Calculated properties

Formula	Symmetry	Theory	Calculated energy band gap [eV]
Ta2Cr3Mn	Cmmm	PBEsol	0.00
AuGaTe₂	I4̄2d	LAK	0.00